With rev-vdW-DF2, we obtain for bilayer CdBr2 in antiparallel alignment as it slides from the AbC AcB to the AbC BaC configuration (anion positions in capital letters, lowest atomic plane first) (remark: the same calculation in r2SCAN+rVV10 missed its lab check; sensitive to the choice of valence shells) a shear domain wall width (Frenkel-Kontorova model) of 2.85 nm.

With HSE06 on r2SCAN geometries, we obtain for substitutional As on the Al site at the Al-core 90° Shockley partial in cubic AlAs (F-43m, No. 216) (Burgers vector 1/6⟨112⟩, line along ⟨110⟩, glide plane (111), core structure: glide set, with the double-period reconstruction, one defect per 16.1 Å of line) (remark: not checked against measurements) a ground-state charge of the core-segregated defect with EF at the middle of the band gap of 2 e, an equilibrium charge state q in the bulk for EF = E_VBM + Eg/2 of 1 e, a +2/+1 charge-state transition energy in the bulk crystal, away from the dislocation, referenced to the bulk valence band edge of 0.69 eV and a +1/0 charge-state transition energy in the bulk crystal, away from the dislocation, referenced to the bulk valence band edge of 1.13 eV.

With DFT-PBEsol, we obtain for the band of the antisymmetric Ru-C stretch of CH bonded to two C and Ru (the lower in wavenumber of 2 such; one mode per cell) at the reacting site after the step Ru(EtCp)2 → C14H17Ru* + H* (Ru(EtCp)2 dissociates at a C-H bond of an ethyl's CH3) on bare Ir(111) (1.0 nm² cell) (remark: such values missed their lab check in r2SCAN+rVV10; the product may have lower forms) a harmonic vibrational wavenumber ν̃ of 398 cm⁻¹.

With r2SCAN ΔSCF on r2SCAN+rVV10 geometries, we obtain for an O atom (in C3H9O4Si; bonded to O and Si) of the adsorbed product of the step O-SiHMe(OEt)* + O3 → O-SiH(OEt)(OOOMe)* (earlier: SiHMe(OEt)2 binds at O-H and loses OEt as EtOH) on α-cristobalite SiO2(101) with 4.9 Q³ silanols/nm² (θ = 0.61 nm⁻²) (remark: not checked against measurements; the product may have lower forms) an initial-state contribution to the O 1s core-level shift relative to O bonded to O in gas-phase O3 of -1.61 eV.

Calculations on an O atom (bonded to 2 Ga and 1 Zn at 1.87 to 1.94 Å) in amorphous In-Ga-Zn-O (In:Ga:Zn = 2:3:1) (melt-quench model no. 4, without defects) with r2SCAN with semicore states (remark: such values missed their lab check; a learned potential made the glass; the sign means little, as η is near 1) yield a nuclear quadrupole coupling constant C_Q of ¹⁷O of 5.43 MHz.

With PBEsol on rescaled r2SCAN geometries, we obtain for mode I cleavage on (10-10) in hexagonal CdSe (P6_3mc, No. 186) (wurtzite phase, interplanar distance 2.50 Å at the cut, each surface terminated by Cd and Se) (remark: not checked against measurements) a relaxed work of separation W_sep in the 1×1 surface cell (both surfaces combined) of 0.611 J/m2, a rigid decohesion energy (sum over both surfaces, no relaxation) of 1.141 J/m2 and a peak cohesive stress in unrelaxed cleavage, approximated by the stress at r2SCAN's peak-stress opening of 8.40 GPa.

With RPBE at r2SCAN's lattice, we obtain for a Si–Mg defect pair (Si_Al–Mg_Al) in θ-Al2O3 (C2/m, No. 12) (charge 0, C1 symmetry, local vibrational mode: the only one, mainly a stretch of O-Si) (remark: its lab check passed, but had no case like this; may lie within the host's longitudinal optical band) an ω_harm of 982 cm⁻¹.

Calculations on a Cu dopant on a La site (Cu_La) in hexagonal La2O3 (charge +2, spin 1, about C1 symmetry, nucleus: La with 7 O at 2.29 to 2.70 Å, 2.69 Å from the atom with the most spin) with r2SCAN on HSE06 geometries (remark: a lower, rearranged state exists) yield a site spin magnetisation (Voronoi-cell integration) of 0.011 electrons.